r2SCAN+rVV10 shifted to the HSE06 gap gives Ca2SeAt2 in R-3m a refractive index at long wavelengths of 2.18, an electronic permittivity of 4.77, a refractive index at 589 nm of 2.29, a birefringence at long wavelengths of 0.004, a birefringence at 589 nm of 0.003 and a Abbe number of 15.
r2SCAN meta-GGA predicts that CaCu3 in R-3m (remark: metallic, and in good metals electrons carry most of the heat) has a bulk over shear modulus of 2.58, a longitudinal sound speed of 4.62 km/s, a transverse sound speed of 2.34 km/s, a mean sound speed of 2.62 km/s, a Debye temperature of 311 K and a minimum lattice thermal conductivity of 0.82 W/(m K).